DFT (r2SCAN) predicts that LaBi2F11 (Ibam) has an intensity reflection coefficient at 450 nm of 6 %, an intensity reflection coefficient at 550 nm of 4 %, an intensity reflection coefficient at 633 nm of 2 % and an intensity reflection coefficient at 650 nm of 3 %.
DFT (r2SCAN) predicts that Al3Pd4La2Ca (P-4m2) has an intensity reflection coefficient at 450 nm of 38 %, an intensity reflection coefficient at 550 nm of 56 %, an intensity reflection coefficient at 633 nm of 56 % and an intensity reflection coefficient at 650 nm of 56 %.
DFT (r2SCAN) gives Zn2Ag5 (C2/c) an intensity reflection coefficient at 450 nm of 79 %, an intensity reflection coefficient at 550 nm of 90 %, an intensity reflection coefficient at 633 nm of 92 % and an intensity reflection coefficient at 650 nm of 92 %.
DFT (r2SCAN) predicts that Al8Fe4Ho (I4/mmm) has an intensity reflection coefficient at 450 nm of 47 %, an intensity reflection coefficient at 550 nm of 46 %, an intensity reflection coefficient at 633 nm of 52 % and an intensity reflection coefficient at 650 nm of 52 %.
DFT (r2SCAN) predicts that Pt5Rh5Nb2 (C2/m) has an intensity reflection coefficient at 450 nm of 67 %, an intensity reflection coefficient at 550 nm of 66 %, an intensity reflection coefficient at 633 nm of 66 % and an intensity reflection coefficient at 650 nm of 66 %.
DFT (r2SCAN) gives MnW4Nb5 (P4/mmm) an intensity reflection coefficient at 450 nm of 54 %, an intensity reflection coefficient at 550 nm of 56 %, an intensity reflection coefficient at 633 nm of 59 % and an intensity reflection coefficient at 650 nm of 60 %.
DFT (r2SCAN) predicts that Ga2RhRuY (I-4m2) has an intensity reflection coefficient at 450 nm of 45 %, an intensity reflection coefficient at 550 nm of 55 %, an intensity reflection coefficient at 633 nm of 56 % and an intensity reflection coefficient at 650 nm of 56 %.
DFT (r2SCAN) predicts that Pd2RhLa2 (Amm2) has an intensity reflection coefficient at 450 nm of 50 %, an intensity reflection coefficient at 550 nm of 47 %, an intensity reflection coefficient at 633 nm of 48 % and an intensity reflection coefficient at 650 nm of 49 %.
DFT (r2SCAN) predicts that MgCu3Al2 (P4/mmm) has an intensity reflection coefficient at 450 nm of 73 %, an intensity reflection coefficient at 550 nm of 73 %, an intensity reflection coefficient at 633 nm of 70 % and an intensity reflection coefficient at 650 nm of 70 %.
DFT (r2SCAN) predicts that Nb3W2B6 (Cmmm) has an intensity reflection coefficient at 450 nm of 46 %, an intensity reflection coefficient at 550 nm of 52 %, an intensity reflection coefficient at 633 nm of 56 % and an intensity reflection coefficient at 650 nm of 58 %.
DFT (r2SCAN) predicts that Ga4Mo (Im-3m) has an intensity reflection coefficient at 450 nm of 44 %, an intensity reflection coefficient at 550 nm of 47 %, an intensity reflection coefficient at 633 nm of 43 % and an intensity reflection coefficient at 650 nm of 43 %.
DFT (r2SCAN) predicts that Pt5PdMg6 (Cmmm) has an intensity reflection coefficient at 450 nm of 61 %, an intensity reflection coefficient at 550 nm of 62 %, an intensity reflection coefficient at 633 nm of 67 % and an intensity reflection coefficient at 650 nm of 67 %.
r2SCAN+rVV10 predicts that In2Sc3Te6 (C2/m) has an intensity reflection coefficient at 450 nm of 43 %, an intensity reflection coefficient at 550 nm of 42 %, an intensity reflection coefficient at 633 nm of 40 % and an intensity reflection coefficient at 650 nm of 39 %.
DFT (r2SCAN) gives Nb14ZrHf (Cmmm) an intensity reflection coefficient at 450 nm of 53 %, an intensity reflection coefficient at 550 nm of 53 %, an intensity reflection coefficient at 633 nm of 58 % and an intensity reflection coefficient at 650 nm of 61 %.
DFT (r2SCAN) predicts that PtMgSc2 (P4/mmm) has an intensity reflection coefficient at 450 nm of 42 %, an intensity reflection coefficient at 550 nm of 50 %, an intensity reflection coefficient at 633 nm of 56 % and an intensity reflection coefficient at 650 nm of 57 %.
DFT (r2SCAN) predicts that Al8Sc3La (P3m1) has an intensity reflection coefficient at 450 nm of 59 %, an intensity reflection coefficient at 550 nm of 59 %, an intensity reflection coefficient at 633 nm of 60 % and an intensity reflection coefficient at 650 nm of 60 %.
DFT (r2SCAN) gives Au4Nb5Si4 (I4/m) an intensity reflection coefficient at 450 nm of 49 %, an intensity reflection coefficient at 550 nm of 49 %, an intensity reflection coefficient at 633 nm of 51 % and an intensity reflection coefficient at 650 nm of 52 %.
DFT (r2SCAN) gives ZnAg3Na2 (R-3m) an intensity reflection coefficient at 450 nm of 83 %, an intensity reflection coefficient at 550 nm of 84 %, an intensity reflection coefficient at 633 nm of 84 % and an intensity reflection coefficient at 650 nm of 84 %.
r2SCAN+rVV10 gives Sc2YTe4 (C2/m) an intensity reflection coefficient at 450 nm of 32 %, an intensity reflection coefficient at 550 nm of 33 %, an intensity reflection coefficient at 633 nm of 29 % and an intensity reflection coefficient at 650 nm of 28 %.
DFT (r2SCAN) gives NiZr3S (Pnma) an intensity reflection coefficient at 450 nm of 50 %, an intensity reflection coefficient at 550 nm of 52 %, an intensity reflection coefficient at 633 nm of 54 % and an intensity reflection coefficient at 650 nm of 54 %.
DFT (r2SCAN) gives Al2Pt7CaSr2 (R-3m) an intensity reflection coefficient at 450 nm of 57 %, an intensity reflection coefficient at 550 nm of 58 %, an intensity reflection coefficient at 633 nm of 58 % and an intensity reflection coefficient at 650 nm of 58 %.
DFT (r2SCAN) gives GaAuMgY (F-43m) an intensity reflection coefficient at 450 nm of 59 %, an intensity reflection coefficient at 550 nm of 61 %, an intensity reflection coefficient at 633 nm of 56 % and an intensity reflection coefficient at 650 nm of 55 %.
r2SCAN+rVV10 gives Tl3RhO3 (P21/m) an intensity reflection coefficient at 450 nm of 32 %, an intensity reflection coefficient at 550 nm of 31 %, an intensity reflection coefficient at 633 nm of 31 % and an intensity reflection coefficient at 650 nm of 31 %.
DFT (r2SCAN) predicts that Sc6Cu5 (Immm) has an intensity reflection coefficient at 450 nm of 33 %, an intensity reflection coefficient at 550 nm of 41 %, an intensity reflection coefficient at 633 nm of 50 % and an intensity reflection coefficient at 650 nm of 51 %.
DFT (r2SCAN) gives Sn4ZnPt3Ba2 (P-4m2) an intensity reflection coefficient at 450 nm of 44 %, an intensity reflection coefficient at 550 nm of 60 %, an intensity reflection coefficient at 633 nm of 62 % and an intensity reflection coefficient at 650 nm of 62 %.
DFT (r2SCAN) gives Pt2Ru3Ta2 (C2/m) an intensity reflection coefficient at 450 nm of 57 %, an intensity reflection coefficient at 550 nm of 59 %, an intensity reflection coefficient at 633 nm of 59 % and an intensity reflection coefficient at 650 nm of 60 %.
DFT (r2SCAN) predicts that Cu8Au3 (C2/m) has an intensity reflection coefficient at 450 nm of 54 %, an intensity reflection coefficient at 550 nm of 64 %, an intensity reflection coefficient at 633 nm of 69 % and an intensity reflection coefficient at 650 nm of 70 %.
DFT (r2SCAN) gives V4AuSiC2 (P-6m2) an intensity reflection coefficient at 450 nm of 51 %, an intensity reflection coefficient at 550 nm of 51 %, an intensity reflection coefficient at 633 nm of 60 % and an intensity reflection coefficient at 650 nm of 61 %.
r2SCAN+rVV10 gives Ba2Sb2Te (I4/mmm) an intensity reflection coefficient at 450 nm of 24 %, an intensity reflection coefficient at 550 nm of 28 %, an intensity reflection coefficient at 633 nm of 52 % and an intensity reflection coefficient at 650 nm of 56 %.
DFT (r2SCAN) gives Rh2MgCa8 (C2/m) an intensity reflection coefficient at 450 nm of 48 %, an intensity reflection coefficient at 550 nm of 59 %, an intensity reflection coefficient at 633 nm of 59 % and an intensity reflection coefficient at 650 nm of 59 %.
DFT (r2SCAN) predicts that Ga7Pt4Y3 (C2/m) has an intensity reflection coefficient at 450 nm of 55 %, an intensity reflection coefficient at 550 nm of 60 %, an intensity reflection coefficient at 633 nm of 61 % and an intensity reflection coefficient at 650 nm of 62 %.
DFT (r2SCAN) predicts that Tl2Ca2N (P-3m1) has an intensity reflection coefficient at 450 nm of 58 %, an intensity reflection coefficient at 550 nm of 61 %, an intensity reflection coefficient at 633 nm of 58 % and an intensity reflection coefficient at 650 nm of 60 %.